Simulation summary

At the DFT (LDA) level, Ge substituting for Te in 1T-HfTe2 in P-3m1 (1 in 18) (remark: doubtful) shows a mean density of states in a window of roughly ±0.4 eV centred on EF of 0.323 states/eV per atom.